Calculated properties

AgZrSe2 (P-3m1) / HISS / incompressibility 76 GPa
AlFe2Sc2 (Immm, #71) / MACE-MPA-0 (machine-learned potential) / incompressibility 91 GPa
Hg3TeS2 (C2) / PET-OMat-S (machine-learned potential) / incompressibility 7 GPa
VTi2Ta2N5 (P-6m2, #187) / PET-OMat-S (machine-learned potential) / incompressibility 294 GPa
Ga2InY6P3 (C2/m, #12) / DFT-PBEsol / incompressibility 69 GPa
SnGe2SiTe8 (P-4) / DFT-PBEsol / incompressibility 14 GPa
Zn2MgC3N6 (C2/m, #12) / PET-OMat-S (machine-learned potential) / incompressibility 96 GPa
Y3MgO (Pm-3m, #221) / DFT-PBEsol / incompressibility 73 GPa